DFT results

Q³ α-cristobalite SiO2(101) surface (4.9 SiOH nm⁻²), band of the O-H stretch of weakly hydrogen-bonded OH bonded to In and Si (one mode per cell) at the reacting site before the step In-O-H* + HfCl4 → In-O-HfCl3* + HCl (earlier: InMe3 binds at O-H and loses Me as CH4, then H2O replaces the grafted group's Me with OH, releasing CH4 (twice)), 1.6 nm² per periodic cell
functional: rev-vdW-DF2
remark: such values missed their lab check in r2SCAN+rVV10
harmonic wavenumber: 3428 cm-1

sapphire (Al2O3), point defect Si_Al, total spin moment of 1 μB in the 0 charge state and 0 μB in the -1 charge state, with a metastable structure in the -1 charge state
functional: HISS + one-dimensional multiphonon theory with HSE06 coupling
remark: one charge is never the lowest (negative U); near or past the s-wave limit, so it only shows fast capture; such values missed their lab check badly, and real capture can be far faster
direct multiphonon capture cross-section at 300 K (electron capture at charge 0): 1.4e-13 cm²

wurtzite GaN (space group P63mc), S on N's site next to a vacancy of N, charge +1, spin 1/2, about C1 symmetry, nucleus: Ga with 3 N at 1.93 to 1.95 Å, with the most spin
functional: r2SCAN on HSE06 geometries
remark: the isotropic part lacks core polarization; in a test radical the isotropic part was over 25% off the all-electron value
isotropic ⁶⁹Ga hyperfine coupling a: 662 MHz
axial ⁶⁹Ga hyperfine coupling b (A∥ = a + 2b): 35.5 MHz

substitutional Si on the Ga site near the interface of Si3N4 on the polar faces of Al0.25Ga0.75N, 1.5 Å into the Al0.25Ga0.75N from interface 2, the N face, (000-1), of Al0.25Ga0.75N against Si3N4, at a site bonded to 4 N, Fermi level at the VBM of Al0.25Ga0.75N, against Si and α-Ga
functional: DFT-r2SCAN
remark: one site in one model; not checked against measurements
formation energy (charge +1): -3.13 eV

amorphous InGaZnO_x (In/Ga/Zn molar ratio 1/3/2), Ga atom (bonded to 4 O; 3.42 Å from the defect) at interstitial H (charge -1; as a hydroxyl; nearest metals Ga at 2.4 Å, Ga at 2.7 Å, Ga at 2.7 Å, Zn at 2.7 Å and Zn at 2.7 Å)
functional: LAK on r2SCAN geometries
remark: such values missed their lab check; a learned potential made the glass; metals trap two of the electrons, and in HSE06 such forms are almost never as stable as charge +1; includes a lasting rearrangement of the glass; the sign means little, as η is near 1
quadrupole coupling C_Q of ⁷¹Ga: -9.0 MHz

4H-SiC, P_C–Mg_Si center, on the quasi-cubic site of C and the quasi-cubic site of Si, net spin 1 μB at charge 0 and 0 μB at charge -1
functional: HISS
remark: from an extrapolated curve; such barriers missed their lab check, and real ones can be far lower
classical capture barrier from the configuration-coordinate curves (hole capture at charge -1): 0.28 eV

Si-C bond-breaking step in wet etching of low-k SiCOH (modeled by the Si(OH)3-CH3 cluster) by HF in water, 1 further explicit water, etchant at 1 mol/L, an alternative to the lowest path found, dissociative path
functional: ωB97M-V/SMD//B3LYP-D4
remark: this method missed its lab check; rough, as a constrained structure stands in for a saddle
Gibbs energy barrier at 25 °C (largest rise from the reactants or any minimum reached first): 186.8 kJ/mol

O-vacancy defect near the interface of an amorphous HfO2 film on amorphous In2O3, 2.0 angstroms inside the HfO2 (amorphous) from interface 1
functional: DFT-HSE06
remark: one site in one model; one charge is only metastable; includes a wider rearrangement of the stack; a lower structure may be missing; this method missed its lab check
transition level above valence band of amorphous In2O3 (+2/0): 3.35 eV